tetragonal copper gallium sulfide (110) covered by cubic potassium chloride (100), lattice match 2 was studied in r²SCAN+rVV10, where its work per unit area to separate the interface into two free surfaces equals 0.252 J/m^2, its shortest nearest-neighbor distance across the interface equals 2.42 Å and its interfacial dipole energy equals -1.79 eV.
Within r²SCAN+rVV10, orthorhombic BaPd(111) covered by bcc sodium(100), lattice match 3 is found to have a work per unit area to separate the interface into two free surfaces of 0.677 J/m^2, a shortest nearest-neighbor distance across the interface of 2.86 Å and a CPD of -0.0160 eV.